{"compound": "SbAs3Te6", "space_group": "P2_1/m, monoclinic", "system": "(001) biaxial strain, ε = +1.2%", "method": "r2SCAN0", "calculated smallest direct gap [eV]": 1.561}
{"compound": "VSn2Pt2Te10", "space_group": "P-3m1", "method": "SevenNet-0 (machine-learned potential)", "remark": "doubtful: it includes the strain energy of another functional's geometry", "formation energy [eV/atom]": -0.30}
{"compound": "HfTa2WO10", "space_group": "P4, tetragonal", "system": "at 10 gigapascals", "method": "PBE0", "calculated band gap [eV]": 4.01}
{"compound": "Ba4Sb2S", "space_group": "I4/mmm, tetragonal", "method": "hybrid DFT (HSE06)", "electron effective mass [m_e]": 0.30}
{"compound": "RhRu5", "space_group": "Cmmm, orthorhombic", "method": "DFT (r2SCAN)", "volume [Å³/atom]": 13.6}
{"compound": "alpha-B2O3", "system": "uniaxial strain ∥ [0001]: +3%, transverse dimensions constant", "method": "MACE-MPA-0 (machine-learned potential)", "energy relative to the unstrained cell [meV/atom]": 0.618, "uniaxial stress, positive in tension [GPa]": 0.620}
{"compound": "ZrPt2Se6", "space_group": "C2/m, monoclinic", "system": "+2.4% biaxial strain parallel to (001), zero out-of-plane strain", "method": "TM", "hole mass (harmonic mean over directions) [m_e]": 0.578}
{"compound": "Ru4NiAl5", "space_group": "C2/m", "method": "N12", "density of states within about 0.2 eV of the Fermi level [states/eV per atom]": 0.469}